Computed values

[RPBE//rev-vdW-DF2] HfI4 adsorbed on the Hf/N-terminated HfN(100) surface (remark: the same calculation in rev-vdW-DF2 missed its lab check): adsorbate binding energy (negative = attractive) = -2.73 eV, E_form (ref. Hf(s), HI(g), H2(g)) = -7.69 eV
[rev-vdW-DF2//r²SCAN+rVV10] Ge(100)-(2×1)-Cl with Cl–Ge–Ge–Cl dimers, after uptake of 3.1 O per nm², in-plane supercell area: 1.28 nm2 (remark: a rebuilt layer, which a real surface needn't reach; r2SCAN+rVV10 missed its lab check on level shifts): ΔV_vac relative to the unmodified surface, referenced to the bulk-like potential in the slab interior = 0.11 eV